1. Hf$_{2}$TiNi (space group P4/mmm): r²SCAN DOS near E$_{F}$ (about ±0.4 eV) 1.058 states/eV per atom
2. La$_{2}$Ni$_{3}$PdAu$_{3}$ (space group Cm): HSE06 DOS near E$_{F}$ (about ±0.4 eV) 0.342 states/eV per atom